Computed values

With DFT-r2SCAN, we obtain for Li2B3O4F3 [P212121] a Froehlich coupling parameter of the electron polaron of 2.79, an electron-polaron binding energy E_b of 263 meV, a polaron effective mass m*_p (electron) of 1.3 mₑ and an effective longitudinal optical phonon frequency of 91 meV.